Computed values

r2SCAN+rVV10 gives Ca₃Th₂PuAs₆ (#12) a sizes of spin moments (with spin-orbit coupling, Pu) of 4.16 μB.